Computed values

Within DFT-PBEsol, Mg substituting for Cd (site 2 of 2) in Cd2HgSe3 [R3] (1 in 8) is found to have a substitution energy of -1.3 eV.

Within DFT-PBEsol, tellurium-site selenium (Se_Te) in BeZn3Te4 [P-43m] (on 1 of 16 sublattice sites) is found to have a substitution energy of -0.5 eV.

Sn substituting for In (site 2 of 2) in In2GaAl3P6 [Pm] (1 in 4) was studied in DFT-PBEsol, where its substitution energy equals 1.0 eV.

Hg substituting for Au (5-fold site) in Sr2Au3Zn4Al [C222] (1 in 9) was studied in N12 (remark: doubtful: it includes the strain energy of another functional's geometry), where its substitution energy equals 0.6 eV.

Within DFT (LDA), tellurium-site arsenic (As_Te) (site 4 of 5) in Hg5ZnSeTe5 [P1] (on 1 of 15 sublattice sites) (remark: doubtful: it includes the strain energy of another functional's geometry) is found to have a substitution energy of 0.8 eV.

Within DFT (LDA), iodine-site chlorine (Cl_I) in ZrIBr2 [Ama2] (on 1 of 8 sublattice sites) is found to have a substitution energy of -0.8 eV.

Within mBEEF, palladium-site cobalt (Co_Pd) in PdCuGaO4 [Imma] (on 1 of 4 sublattice sites) (remark: doubtful: it includes the strain energy of another functional's geometry) is found to have a substitution energy of -2.0 eV.

Cd substituting for In in In2GaBSb4 [Pmm2] (1 in 8) was studied in PET-MAD-S 1.6 (machine-learned potential), where its substitution energy equals 0.3 eV.

Hf substituting for Nb in Nb2CSi [P63/mmc] (1 in 16) was studied in r2SCAN+SOC, where its substitution energy equals -0.4 eV.

Gallium-site germanium (Ge_Ga) (site 3 of 5) in InGa5As4Sb2 [Pmm2] (on 1 of 10 sublattice sites) was studied in DFT-PBEsol, where its substitution energy equals 1.0 eV.

Within DFT-HSE06, gallium-site tin (Sn_Ga) in CuCd2GaS4 [Cm] (on 1 of 4 sublattice sites) (remark: doubtful: it includes the strain energy of another functional's geometry) is found to have a substitution energy of 1.5 eV.

Within DFT-HSE06, aluminum-site gallium (Ga_Al) (site 3 of 3) in SrAl12 [C2/m] (on 1 of 24 sublattice sites) is found to have a substitution energy of -0.1 eV.

Within DFT-HSE06, phosphorus-site sulfur (S_P) in Ba8Pd3P [R-3m] (on 1 of 4 sublattice sites) is found to have a substitution energy of -1.6 eV.

Within SevenNet-l3i5 (machine-learned potential), magnesium-site cadmium (Cd_Mg) in Mg2AuAg [Fm-3m] (on 1 of 16 sublattice sites) is found to have a substitution energy of 0.5 eV.

Within optB88-vdW, titanium-site zinc (Zn_Ti) in HfGa2-type TiAl2 (on 1 of 8 sublattice sites) (remark: doubtful: it includes the strain energy of another functional's geometry) is found to have a substitution energy of 1.7 eV.

Selenium-site nitrogen (N_Se) (next to 1 Sb and 2 Y) in K2YSbSe4 [P2/m] (on 1 of 16 sublattice sites) was studied in LAK (remark: doubtful: it includes the strain energy of another functional's geometry), where its substitution energy equals 2.7 eV.

Indium-site selenium (Se_In) in 3R-silver indium oxide (on 1 of 7 sublattice sites) was studied in DFT-r2SCAN, where its substitution energy equals 5.1 eV.

Within PET-MAD-S 1.6 (machine-learned potential), strontium-site barium (Ba_Sr) in SrYGa4 [I-4m2] (on 1 of 5 sublattice sites) is found to have a substitution energy of 0.4 eV.

Iron-site rhodium (Rh_Fe) in L12 Ni3Fe [Pm-3m] (on 1 of 8 sublattice sites) was studied in DFT-PBEsol, where its substitution energy equals 0.7 eV.

Germanium-site antimony (Sb_Ge) in Zr2TiGeO8 [P2] (on 1 of 4 sublattice sites) was studied in r2SCAN+rVV10, where its substitution energy equals 1.7 eV.

Within GAM, yttrium-site lead (Pb_Y) in Y2Sc3In3N8 [C2/m] (on 1 of 4 sublattice sites) (remark: doubtful: it includes the strain energy of another functional's geometry) is found to have a substitution energy of 5.7 eV.

Within MACE-MPA-0 (machine-learned potential), selenium-site antimony (Sb_Se) in tricobalt tetraselenide [I4_1/amd] (on 1 of 16 sublattice sites) is found to have a substitution energy of 0.6 eV.

Ta substituting for Zr in Zr2PdAl3 [R-3m] (1 in 8) was studied in DFT-PBEsol, where its substitution energy equals 0.8 eV.

Within DFT-HSE06, ruthenium-site aluminum (Al_Ru) in L12 NbRu3 (on 1 of 24 sublattice sites) (remark: doubtful) is found to have a substitution energy of -1.3 eV.